[r²SCAN] Np3 O12 Rb4 Y1 (space group Im-3m, #229): net spin moment with SOC = 1.86 μB per formula unit
[r²SCAN] Hf2 Ir3 Sn2 (space group R3m, #160): net spin moment with SOC = 0.83 μB per formula unit
[r2SCAN+rVV10] Bi1 La4 Sb2 (space group I-42d, #122): net spin moment with SOC = 1.28 μB per formula unit
[r2SCAN+rVV10] Bi1 La8 Sb5 (space group I-4, #82): net spin moment with SOC = 2.21 μB per formula unit
[r²SCAN] Bi3 Ga3 Sc10 (space group P-62m, #189): net spin moment with SOC = 1.15 μB per formula unit
[r²SCAN] C3 Hf2 V4 Zn3 (space group C2/c, #15): net spin moment with SOC = 0.89 μB per formula unit
[r²SCAN] Ru1 Sb2 Sc6 (space group P-62m, #189): net spin moment with SOC = 0.57 μB per formula unit
[r2SCAN+rVV10] Ba2Pt2Al (space group R-3m): net spin moment with SOC = 0.63 μB per formula unit
[r²SCAN] Au1 N1 Nb1 Ti2 (space group P4/mmm, #123): net spin moment with SOC = 0.37 μB per formula unit
[r²SCAN] Bi1 C1 La4 Sn1 (space group Cmcm, #63): net spin moment with SOC = 0.41 μB per formula unit
[r²SCAN] Zr3AuC2 (space group P63/mmc): net spin moment with SOC = 0.44 μB per formula unit
[r2SCAN+rVV10] Ba3TlBr (space group P21/m): net spin moment with SOC = 0.50 μB per formula unit
[r²SCAN] In1 La6 Sb1 (space group P4/mmm, #123): net spin moment with SOC = 1.79 μB per formula unit
[r²SCAN] Hf1 Ru3 Ta2 (space group P4/mmm, #123): net spin moment with SOC = 0.92 μB per formula unit
[r²SCAN] Nb3 O24 P6 Te1 (space group R3, #146): net spin moment with SOC = 0.99 μB per formula unit
[r²SCAN] Ca1 Hf1 Ni10 (space group Pmmm, #47): net spin moment with SOC = 3.97 μB per formula unit
[r²SCAN] Ir2 Pd1 Y5 (space group I4/mcm, #140): net spin moment with SOC = 0.38 μB per formula unit
[r²SCAN] Sc7Au2Se2 (space group Imm2): net spin moment with SOC = 1.83 μB per formula unit
[r²SCAN] Cr3 P4 Pt1 (space group Pm, #6): net spin moment with SOC = 3.71 μB per formula unit
[r²SCAN] Fe1 Pt3 Si4 Zr2 (space group P-4m2, #115): net spin moment with SOC = 0.60 μB per formula unit
[r²SCAN] Au1 N1 Sc3 (space group Pm-3m, #221): net spin moment with SOC = 0.69 μB per formula unit
[r²SCAN] Sb2 Sc5 (space group Cmcm, #63): net spin moment with SOC = 0.36 μB per formula unit
[r²SCAN] Mo2 Ta1 V5 (space group I4/mmm, #139): net spin moment with SOC = 2.00 μB per formula unit
[r²SCAN] O10 Pa4 Ra1 (space group I4/mmm, #139): net spin moment with SOC = 0.10 μB per formula unit
[r²SCAN] Rh2 Sn2 Ti1 (space group Pmmn, #59): net spin moment with SOC = 0.34 μB per formula unit
[r²SCAN] Ni5 S1 Sn1 (space group P4/mmm, #123): net spin moment with SOC = 0.56 μB per formula unit
[r2SCAN+U] Ca1 Np3 O12 Rb2 (space group C2/m, #12): net spin moment with SOC = 0.95 μB per formula unit
[r²SCAN] Hf3 In2 Ti3 (space group Pmmm, #47): net spin moment with SOC = 0.79 μB per formula unit
[r²SCAN] Y2HfNi9 (space group R-3m): net spin moment with SOC = 1.48 μB per formula unit
[r²SCAN] Co12 Hf2 Si7 (space group P-6, #174): net spin moment with SOC = 5.37 μB per formula unit
[r2SCAN+U] Fe2 O6 Sc1 Sn1 (space group P1, #1): net spin moment with SOC = 1.00 μB per formula unit
[r²SCAN] Ba2LaTeO6 (space group C2/m): net spin moment with SOC = 0.70 μB per formula unit